First-principles data

Compound	Space group	System	Functional	Remark	Substitution energy E_sub [eV]
Fe2Co	P-6m2, hexagonal	Cu dopant on a Co site (Cu(Co)), 1 in 18	PET-OMat-S (machine-learned potential)	doubtful: it relaxed to a cell whose proportions differ from the given one's by over 8%	0.49
K2NiF4-type Ba2ZrO4	-	Pt dopant on a Zr site (Pt(Zr)), 1 in 5	MACE-MPA-0+D3(BJ) (machine-learned potential)	-	8.43
Bi2Si2O7	C2/m, monoclinic	Sn dopant on a Si site (Sn(Si)), 1 in 6	PET-OMAD-S+D3(BJ) (machine-learned potential)	-	4.67
ilmenite-type MgGeO3	R-3	Pt substituting for Mg, 1 in 8	HSE06	doubtful: it includes the strain energy of another functional's geometry	7.60
ScHfRuCo	F-43m, cubic	Ir dopant on a Co site (Ir(Co)), 1 in 8	HSE06	doubtful: the cells may be in different spin or electronic states, so their differences needn't come from the stated change	-5.83
AgAlO2	Pna21	B substituting for Al, 1 in 8	revTPSS	doubtful: it includes the strain energy of another functional's geometry	1.84
Ga6NP3As2	Pm, monoclinic	Zn dopant on a Ga site (Zn(Ga)) (site 5 of 6), 1 in 12	HSE06	doubtful: it includes the strain energy of another functional's geometry	0.55
Sc2Rh4Pt2B	I4/mmm, tetragonal	C dopant on a B site (C(B)), 1 in 4	PBEsol	-	1.25
Ba3V2O8	R-3m	Lu substituting for V, 1 in 4	vdW-DF	doubtful: it includes the strain energy of another functional's geometry	5.00
In2GaAs3	Pm, monoclinic	C dopant on an As site (C(As)) (site 3 of 6), 1 in 12	HSE06	doubtful: it includes the strain energy of another functional's geometry	3.65
Ti5Nb3C2N6	Pm, monoclinic	Hf dopant on a Nb site (Hf(Nb)) (next to 1 C and 5 N), 1 in 6	PET-MAD-S 1.6 (machine-learned potential)	-	-1.43
SrPdP	P213, cubic	Ag dopant on a Pd site (Ag(Pd)), 1 in 8	PBEsol	-	1.21
SrNbIr	P4/nmm, tetragonal	Hf dopant on a Nb site (Hf(Nb)), 1 in 8	PET-OMat-S (machine-learned potential)	-	-0.75
In6AlP6As	P1, triclinic	Si dopant on a P site (Si(P)) (site 4 of 6), 1 in 12	r²SCAN	-	2.16
Ta7VC8	P-1, triclinic	N dopant on a C site (N(C)) (site 4 of 4), 1 in 16	PET-MAD-S 1.6 (machine-learned potential)	-	-1.06
Co2AlSi2	P-3m1, trigonal	As dopant on a Co site (As(Co)), 1 in 12	r²SCAN	-	3.85